Simulation summary

Calculations on the band of the Si-O stretch of OH bonded to Si (mixed with the bend of OH bonded to Si; motion of the slab's own bonds; 6 modes per cell) at the reacting site before the step O-H* + Mo(NMe2)4 → O-Mo(NMe2)3* + HNMe2 on hydroxylated (101) face of α-cristobalite SiO2 with 4.9 OH nm⁻² present as single silanols (computational cell 1.6 nm² in area) with PBEsol (remark: such values missed their lab check in r2SCAN+rVV10) yield a harmonic vibrational frequency (intensity-weighted average) of 906 cm^-1.